DFT results

DFT (r2SCAN) gives Sc₂ZrAg (space group P4/mmm) a permittivity at 633 nm (ε1) of -5.7 and a permittivity at 633 nm (ε2) of 18.
DFT (r2SCAN) gives CeMg₂Si₂ (space group P4/mmm) a permittivity at 633 nm (ε1) of 4.9 and a permittivity at 633 nm (ε2) of 18.
r2SCAN+rVV10 predicts that Ba₃GeCl₂ (space group Immm) has a permittivity at 633 nm (ε1) of 3.6 and a permittivity at 633 nm (ε2) of 5.4.
DFT (r2SCAN) gives Ba₂Ga₃Si (space group P6̄m2) a permittivity at 633 nm (ε1) of 6.5 and a permittivity at 633 nm (ε2) of 8.3.
DFT (r2SCAN) gives Fe₆GaGe (space group P4/mmm) a permittivity at 633 nm (ε1) of 0.58 and a permittivity at 633 nm (ε2) of 18.
DFT (r2SCAN) predicts that Sc₂IrPd₃Sn₄ (space group P4̄m2) has a permittivity at 633 nm (ε1) of -4.3 and a permittivity at 633 nm (ε2) of 20.
r2SCAN+rVV10 predicts that Y₅Bi₄Te (space group Immm) has a permittivity at 633 nm (ε1) of 12 and a permittivity at 633 nm (ε2) of 11.
DFT (r2SCAN) gives Zr₂Au₄Zn₃ (space group C2/m) a permittivity at 633 nm (ε1) of -0.35 and a permittivity at 633 nm (ε2) of 23.
r2SCAN+rVV10 gives La₈GeBi₃Te₄ (space group R3̄m) a permittivity at 633 nm (ε1) of 8.5 and a permittivity at 633 nm (ε2) of 7.0.
DFT (r2SCAN) predicts that WRh6Pt2 (space group C2/m) has a permittivity at 633 nm (ε1) of -23 and a permittivity at 633 nm (ε2) of 39.
DFT (r2SCAN) predicts that NiAl₆ (space group Cmcm) has a permittivity at 633 nm (ε1) of -32 and a permittivity at 633 nm (ε2) of 27.
DFT (r2SCAN) gives Mg₄Al₃ (space group P6/mmm) a permittivity at 633 nm (ε1) of -35 and a permittivity at 633 nm (ε2) of 15.
r2SCAN+rVV10 gives Ba₂RhZnN (space group P4/mmm) a permittivity at 633 nm (ε1) of -0.95 and a permittivity at 633 nm (ε2) of 10.
DFT (r2SCAN) predicts that Y₂IrCuC (space group P4/mmm) has a permittivity at 633 nm (ε1) of 2.4 and a permittivity at 633 nm (ε2) of 13.
DFT (r2SCAN) gives VFe₄Zn (space group F4̄3m) a permittivity at 633 nm (ε1) of 1.9 and a permittivity at 633 nm (ε2) of 25.
DFT (r2SCAN) gives NbNiAu (space group P6̄m2) a permittivity at 633 nm (ε1) of 14 and a permittivity at 633 nm (ε2) of 34.